Calculated properties

DFT (r2SCAN) run on Mg5Ga3 (No. 140) finished: smallest principal plasma frequency = 5.29 eV, maximum plasma frequency over all directions = 5.37 eV, √⟨v_F²⟩ = 8.11 10⁵ m/s, ρλ = 15.1 10⁻¹⁶ Ω m², ρλ along the best axis = 15.0 10⁻¹⁶ Ω m², worst-axis ρλ product = 15.3 10⁻¹⁶ Ω m²
DFT (r2SCAN) run on Rb2SrP2O7 (No. 15) finished: ΔE_f = -2.72 eV/atom
DFT (PBEsol) run on BaOs2P2 (I4/mmm) finished: electrical resistivity at 300 K = 29.2 μΩ·cm
optB86b-vdW run on LuInS2 (No. 166) finished: volume per atom = 24.2 Å^3/atom
r2SCAN+rVV10 run on BaNH (No. 62) finished: calculated density = 4.95 g/cm^3, energy above the convex hull of competing phases = -78 meV per atom, E_coh = 3.90 eV/atom
HSE06+D3 run on InGaTe2 (P63mc) finished: calculated minimum direct band gap = 0.98 eV, calculated density = 5.85 g/cm^3, energy above the convex hull of competing phases = 25 meV per atom
r2SCAN+rVV10 run on Ca(ClO2)2 (C2/m) finished: calculated density = 2.97 g/cm^3, energy above the convex hull of competing phases = 294 meV per atom, E_coh = 3.27 eV/atom; vs observed: Ca(ClO2)2 (phase not stated): density = 2.71 g/cm³ (298 K)
DFT (r2SCAN) run on ThSb (No. 221) finished: magnetization M = 0.35 μB/atom